Simulation summary

Compound, Space group, Functional, Result
TaNiSi, F-43m, DFT (LDA), electronic density of states near the Fermi level (within about 0.2 eV) 0.723 states/eV per atom; average electron speed at the Fermi level 3.857 10⁵ m/s; polycrystalline shear modulus in the Voigt-Reuss-Hill approximation 86.30 GPa; polycrystalline Young's modulus (Hill) 229.0 GPa; second-order elastic constant C11 330.9 GPa; second-order elastic constant C12 164.8 GPa
AgCu2Sn, P-6m2, RPBE, electronic density of states near the Fermi level (within about 0.2 eV) 0.338 states/eV per atom; average electron speed at the Fermi level 8.983 10⁵ m/s